{"compound": "the gas-phase reaction GaCl3(NH2Me) → GaCl3 + MeNH2", "method": "a collision-limit estimate on ωB97M(2)//PBE0-D3(BJ)", "remark": "not checked against measurements", "maximum possible log10 k∞ at 200 °C, k∞ in s⁻¹": 1.6, "maximum possible log10 k∞ at 300 °C, k∞ in s⁻¹": 4.4, "maximum possible log10 k∞ at 400 °C, k∞ in s⁻¹": 6.4}
{"compound": "CuAu-I ordered In0.5Ga0.5As", "space_group": "P-4m2, no. 115", "system": "As_In defect, spin state with total moment 0 μB for defect charge +2 and 1 μB for defect charge +1", "method": "DD-r²SCAN", "remark": "such values missed their lab check", "vertical transition energy for radiative electron capture, initial charge state +2 [eV]": 0.15, "E_abs for electron photoemission to the conduction band from q = +1 (vertical) [eV]": 0.49, "Eem for hole capture at q = +1 (vertical, if radiative) [eV]": 0.16, "Franck-Condon photoionization energy for hole release from charge +2 [eV]": 0.50}
{"compound": "amorphous InGaZnO_x (In/Ga/Zn molar ratio 2/1/1)", "system": "O atom (neighbours Zn at 1.96 Å (which has 4 O), In at 2.09 Å (6 O), In at 2.10 Å (6 O)), pristine, quenched model 2", "method": "HSE06 ΔSCF on r²SCAN geometries", "remark": "not checked against measurements; a learned potential made the glass", "EB(O 1s) − ⟨EB(O 1s, defect-free film)⟩ [eV]": -0.68}
{"compound": "the gas-phase dissociative ionization e⁻ + SeH(NH2) → SeH + NH2⁺ + 2 e⁻", "method": "PBE0-D3(BJ)//ωB97X-D3(BJ)", "remark": "not checked against measurements", "reaction threshold energy from thermochemistry at 0 K [eV]": 13.42}
{"compound": "amorphous InGaZnO_x (In/Ga/Zn molar ratio 1/3/2)", "system": "Zn atom (bonded to 4 O at 1.92 to 2.16 Å), pristine, quenched model 5", "method": "r²SCAN with semicore states", "remark": "such values missed their lab check; a learned potential made the glass", "C_Q(⁶⁷Zn) [MHz]": 24.6}
{"compound": "the reaction MoO2Cl2* → MoO2Cl* + Cl* on Mo/N-terminated β-Mo2N(001)", "method": "harmonic transition-state theory on rev-vdW-DF2", "remark": "this method missed its lab check on barriers; it probably has a faster way to split", "base-10 logarithm of the forward reaction rate constant in s⁻¹ at 200 °C": 9.1, "base-10 logarithm of the forward reaction rate constant in s⁻¹ at 300 °C": 9.8, "base-10 logarithm of the forward reaction rate constant in s⁻¹ at 400 °C": 10.3, "log10 of the site-normalized backward rate constant in s⁻¹ at unit coverages, 300 °C": 11.9, "log10 γ at 300 °C, γ = reaction probability per gas-surface collision": 0.0}
{"compound": "In(EtCp) adsorbed on bare Cu(111)", "system": "1.14 intact molecules per nm²", "method": "rev-vdW-DF2", "min. d(In–Cu), adsorbate In to surface Cu [Å]": 2.65}
{"compound": "reaction SiC* → C* + Si* on Si-terminated TaSi2(10-12)", "method": "RPBE//rev-vdW-DF2", "remark": "the saddle has no imaginary mode on a rigid slab; the surface itself rearranges", "transition-state energy relative to the adsorbed reactant [eV]": 1.22}
{"compound": "gaseous SnMe2(iPr)", "system": "name: isopropyldimethyltin", "method": "binary-encounter-Bethe (BEB) theory on Hartree-Fock orbitals with an ωB97M-V threshold", "remark": "not checked against measurements", "total EI cross section (50 eV) [Å²]": 17.9, "total EI cross section (70 eV) [Å²]": 18.5, "total EI cross section (100 eV) [Å²]": 17.7, "total EI cross section (200 eV) [Å²]": 13.6, "total EI cross section (500 eV) [Å²]": 7.77, "total EI cross section (1000 eV) [Å²]": 4.66}
{"compound": "hydrogen interstitial defect in a-In-Zn-O, In/Zn = 1/2", "system": "0 charge state, H–Zn and H–In bond lengths 1.70 and 1.96 Å, shortest H···O distance 2.17 Å", "method": "DFT (r2SCAN)", "remark": "a learned potential made the glass", "Bader charge of H [e]": -0.26}
{"compound": "PtBi2 (platinum dibismuthide)", "space_group": "P31m, no. 157", "system": "after r2SCAN structural relaxation", "method": "hybrid DFT (HSE06)", "remark": "without dispersion, so weakly bound layers or chains may lie too far apart", "ρλ along the a axis at constant λ [×10⁻¹⁶ Ω m²]": 32.1, "ρλ along the c axis at constant λ [×10⁻¹⁶ Ω m²]": 25.9, "ρλ (constant λ, from direction-averaged σ) [×10⁻¹⁶ Ω m²]": 29.7}
{"compound": "the gas-phase dissociative electron attachment e⁻ + SnMe(NH2)2 → SnMe(NH2) + NH2⁻", "method": "CCSD(T)//ωB97X-D3(BJ)", "remark": "not checked against measurements", "reaction threshold energy from thermochemistry at 0 K [eV]": 0.86}